First-principles data

optB88-vdW//rev-vdW-DF2 gives the reaction CH₃C(C)C(CH₂)CH₃* + O* → CH₃C(C)C(CH)CH₃* + OH* on the Ru(0001) surface (remark: not checked against measurements) a reaction energy (each species adsorbed separately) of 0.23 eV.
RPBE//rev-vdW-DF2 predicts that Mo(CH₃)I₃(ads) → MoI₃(ads) + CH₃(ads) on Mo(110) (remark: this method puts whole depositions too far uphill; a bond is so stretched that an adsorbate may be little more than its pieces) has a reaction energy (each species adsorbed separately) of -0.55 eV.